| Compound | Symmetry | Method | Result |
|---|---|---|---|
| HfTi2Se4 | C2/m | DFT (r2SCAN) | C44 47.1 GPa; C55 39.8 GPa; C66 49.4 GPa; C15 -1.7 GPa; C25 13.2 GPa; C35 17.1 GPa |
| YCo6Si6 | P6/mmm | DFT (r2SCAN) | absorptive part of the interband relative permittivity at 3 eV 18; absorptive part of the interband relative permittivity at 5 eV 14 |
| Li3AuS2 | Ibam | DFT (r2SCAN) | bulk modulus K 42 GPa |
| LaInSb2 | P4/mmm | r2SCAN+rVV10 | ⟨V_Bader⟩(La) 22.5 Å^3; ⟨V_Bader⟩(In) 24.9 Å^3; ⟨V_Bader⟩(Sb) 31.5 Å^3 |
| Ag2Au5Zn5 | C2/m | DFT (r2SCAN) | unscreened free-carrier plasma energy ħω_p 7.46 eV; smallest principal Drude plasma energy ħω_p 6.81 eV; localized surface plasmon resonance quality factor −ε1/ε2 at 633 nm 1.5; αs (opaque sample) 18 %; daylight transmittance of a 10 nm film 30 %; spectral width of the hyperbolic regime 0.00 eV |
| C6H6NO6PZn | P21/m | hybrid DFT (HSE06) | calculated Eg^dir 4.21 eV; calculated band gap with SOC 4.05 eV |
| RaPu(PO4)2 | C2/c | hybrid DFT (HSE06) | calculated Eg^dir 3.29 eV |
| Cu2Sc2O5 | Pna21 | hybrid DFT (HSE06) | calculated Eg^dir 3.58 eV |